* first transition state in the aqueous cleavage of the Hf-N bond of HfF3-NH2 (a cluster model of the oxidised surface of a nitride of Hf) by H2O2 (keeping its O-O bond), 3 further explicit waters, etchant at 1 mol/L, a path on which the metal first binds the new group; at this point: Hf-O forms: ωB97M-V/SMD//B3LYP-D4 bond order (Wiberg) of the Hf–N linkage to the departing fragment 0.36, intrinsic atomic orbital partial charge on the central hafnium atom 1.84 e, charge of the departing N atom in the intrinsic atomic orbital basis -0.80 e, Wiberg bond order (WBO) of the forming hafnium–oxygen bond 0.11
* TS1 of aqueous Hf-N scission by HCl in the surface-oxidised Hf nitride cluster model HfF₃-NH₂, 3 further explicit waters, etchant at 1 mol/L, its parts already together, a path on which the metal first binds the new group; at this point: Hf-Cl forms: ωB97M-V/SMD//B3LYP-D4 bond order (Wiberg) of the Hf–N linkage to the departing fragment 0.41, intrinsic atomic orbital partial charge on the central hafnium atom 1.79 e, charge of the departing N atom in the intrinsic atomic orbital basis -0.76 e, Wiberg bond order (WBO) of the forming hafnium–chlorine bond 0.26